Computed values

crystal & system & functional & remark & result \\
\hline
one absorbed water molecule (undissociated or split into a hydroxyl pair) in amorphous InGaZnO$_4$ prepared at a cooling rate of 270 K/ps & at a site beside a void where it rests at charge 0 as two hydroxyls, with O bonded to Ga at 1.97 Å, In at 2.31 Å, In at 2.33 Å, and O bonded to Ga at 1.94 Å, In at 2.22 Å, Fermi level at the conduction band minimum, against water vapour & HSE06 (relaxed in HSE06) & a learned potential made the glass; not checked against measurements, and a related check on crystals missed; without dispersion; one site in one model & ΔE$_f$ (charge 0) -0.99 eV \\
a-SiO$_2$ with 4.1 OH/nm² & reaction O-SiH2(NEt2)* → O-SiH3* + EtN=CHMe (β-hydride elimination; following O-H* + SiH2(NEt2)2 → O-SiH2(NEt2)* + HNEt2; the grafted Si is bonded to one O of the surface), 1.45 nm² slab cell & RPBE//r2SCAN+rVV10 & not checked against measurements; one patch of a glass that a learned potential made & energy change of reaction, final state = separated products 1.04 eV; reaction energy ΔE before by-product desorption, products adsorbed 0.88 eV; desorption energy E$_{des}$ (gaseous product) 0.16 eV \\